DFT results

PBE run on Mg2WGeO6 (R3) finished: atomic volume = 11 A^3/atom
HSE06@PBE run on Hf3ZrSe8 (P-4m2) finished: theoretical minimum direct energy gap = 1.048 eV
r²SCAN+D3(BJ) run on TaSnPt2Te8 (P2/m), +0.75% (001) biaxial strain finished: a = 5.944 Å, length of lattice vector b = 8.266 Å, c-axis lattice parameter = 6.868 Å, ρ = 8.418 g cm⁻³, mean NN distance = 2.754 Å, minimum first-shell distance around Sn = 2.935 Å
rev-vdW-DF2 run on Nb2WMoSe8 (Pmm2), -1% (010) biaxial strain finished: theoretical bandgap = 0.0 eV
SCAN run on PdSe2 (Pa-3), uniaxial strain ε = -3% along [111] finished: density of states within about 0.4 eV of the Fermi energy = 0.534 states/eV per atom
r2SCAN run on WMo2 (P-3m1), +3.6% (0001) biaxial strain finished: (0001) out-of-plane strain = -2.854 %
PBE run on Li4NbO4 (I4/m), uniaxial strain ε = +3% along [100] finished: atomic volume = 11 A^3/atom
PBE+D3 run on Bi6TeSe5 (P3m1), -1.5% (0001) biaxial strain finished: total energy per atom referenced to zero strain = 3.354 meV/atom, mean in-plane stress σ_∥ (positive = tensile) = -1.172 GPa